Calculated properties

Formula; Space group; System; Theory; Remark; Result
Pd2Al3; P-3m1; paired Pd and Al vacancies; PBEsol + transition-state theory with r²SCAN vibrations; "the same calculation in r2SCAN missed its lab check on diffusion in compounds; a lower path may exist; an unusually large prefactor, for which the harmonic approximation is untested"; base-10 logarithm of the point-defect diffusivity (cm²/s) at 300 °C for migration within the basal plane -11.1
Al3Nb; I4/mmm; Al-Nb divacancy, D022 structure; r²SCAN + transition-state theory with r²SCAN vibrations; "this method missed its lab check on diffusion in compounds; a lower path may exist; uses lower magnetic states in which it wasn't relaxed"; log10 D_d ∥ c (defect diffusivity in cm²/s, T = 300 °C) -32.3